## the reaction cyclo[C(CH2CH3)(O)CHCHCHCH]* → CH3CH2C(O)CHCHCHCH* on Ru(0001)
harmonic transition-state theory on optB88-vdW//rev-vdW-DF2 results
remark: the same calculation in rev-vdW-DF2 missed its lab check on barriers
log10 of the forward rate constant in s⁻¹ (200 °C): 6.6
log10 of the forward rate constant in s⁻¹ (300 °C): 7.8
log10 of the forward rate constant in s⁻¹ (400 °C): 8.6
log10 of the backward rate constant in s⁻¹ (300 °C): 2.0

## the reaction CC(O)O* → CO2* + C* on Mo(321)
harmonic transition-state theory on r2SCAN+rVV10//rev-vdW-DF2 results
remark: the same calculation in rev-vdW-DF2 missed its lab check on barriers; the saddle has no imaginary mode on a rigid slab; the barrier may be too low, as DFT didn't follow the whole path
log10 of the forward rate constant in s⁻¹ (200 °C): 2.5
log10 of the forward rate constant in s⁻¹ (300 °C): 4.3
log10 of the forward rate constant in s⁻¹ (400 °C): 5.6
log10 of the backward rate constant in s⁻¹ (300 °C, per site at unit coverages): 3.8